Simulation summary

Q: What does r2SCAN give for the bound B–vacancy pair, with the vacancy on the Nb site, in NbC (space group Fm-3m) (nearest neighbors of B: 3 C) (remark: not checked against measurements)?
A: The binding energy of interstitial B to the vacancy (positive if they attract, without zero-point energy) is 3.23 eV and the binding energy of interstitial B to the vacancy (positive if they attract, with zero-point energy) is 3.24 eV.

Q: What does r2SCAN give for the bound B–vacancy pair, with the vacancy on the Al site, in Ru2Al3 (space group I4/mmm) (most favorable of the nonequivalent Al sites, B surrounded by 4 Ru and 1 Al atoms) (remark: not checked against measurements)?
A: The binding energy of interstitial B to the vacancy (positive if they attract, without zero-point energy) is 2.93 eV and the binding energy of interstitial B to the vacancy (positive if they attract, with zero-point energy) is 2.96 eV.